First-principles data

Q: What does r2SCAN ΔSCF on r2SCAN+rVV10 geometries give for a surface Hf atom (bonded to 6 O, and to N of the adsorbate; 1.4 Å below the adsorbate-free surface's top heavy atom) beside intact adsorbed trisilylamine on HfO₂(-111) (monoclinic, clean surface) (adsorbate coverage of 0.76 per nm²) (remark: its lab check passed, but had no case like this; at best metastable, as a reacted form is lower; less sure for a transition metal in a compound)?
A: The core-level Hf 4f7/2 binding-energy shift (relative to the substrate's own line) is 0.01 eV, the initial-state part of the Hf 4f7/2 shift (relative to the substrate's own line) is 0.00 eV and the final-state (screening) part of the Hf 4f7/2 shift (relative to the substrate's own line) is 0.01 eV.